Simulation summary

compound, symmetry, system, observed, theory, remark, result
hafnium(III) nitride (10-10) surface, "P63/mmc, #194", d_slab = 5.4 Å, -, r²SCAN, -, surface energy 2.12 J/m²
gold dichloride, "Cmce, #64", -, AuCl2 (phase not stated): density 5.1 g/cm³ (288 to 298 K), rVV10, -, lattice constant a 6.765 Å; lattice constant b 7.702 Å; lattice constant c 5.884 Å; density 5.803 g/cm³; mean distance to the nearest neighbour 2.460 Å; mean distance from Cl to its 2 nearest neighbours 2.460 Å
Zr5GaSn2, I4/mcm, -, -, GGA-PBEsol, -, elastic constant C33 177.8 GPa; elastic constant C44 45.91 GPa; Poisson's ratio (Hill average) 0.285; longitudinal speed of sound in a polycrystal 5.092 km/s; transverse speed of sound in a polycrystal 2.791 km/s; elastic Debye temperature 336.2 K
AgO6Sr5, "C2/m, #12", -, -, r²SCAN, -, energy of formation -2.45 eV per atom
NbTaW6, "Cmmm, #65", "neutral Nb vacancy, cell size N_atoms = 32", -, r²SCAN, -, density of states within about 0.4 eV of the Fermi level 0.497 states/eV per atom
CGe5Si6, "Pm, #6", "neutral C interstitial, 24-atom cell, chemical potentials of the pure elements", -, r²SCAN, -, defect formation energy 0.94 eV
BaN2Zr (100) surface, "P4/nmm, #129", d_slab = 4.1 Å, -, LDA, doubtful: it includes the strain energy of another functional's geometry, surface energy 0.98 J/m²
As2F12Mn, "P-1, #2", "two-dimensional structure, 2 monolayers", -, LDA+U, -, electron affinity 6.38 eV